First-principles data

formula	system	method	remark	ω_harm [cm-1]
fluorinated α-Al2O3(1-102), with 8.2 terminal F and 8.2 bridging F per nm²	band of the Al-F stretch of F bonded to Al (the higher in wavenumber of 2 such; one mode per cell), computational cell 1.2 nm² in area	r2SCAN+rVV10	such values missed their lab check in r2SCAN+rVV10	948